compound & case & theory & remark & core-level In 3d binding-energy shift (relative to its element's mean in the defect-free film) [eV] \\
\hline
InGaZnO4 in a low-density amorphous state at 4.75 g/cm³ & In atom (with a share of the trapped electrons; neighbours O at 2.14, 2.14 and 2.18 Å; nearest metal In at 2.96 Å; 1.87 Å from the defect) at an O vacancy (charge 0; the missing O was bonded to 3 In; nearest metals In at 1.9 Å, In at 2.0 Å, In at 3.0 Å, Zn at 3.3 Å and In at 3.6 Å) & r2SCAN ΔSCF & not checked against measurements; a learned potential made the glass & -0.60 \\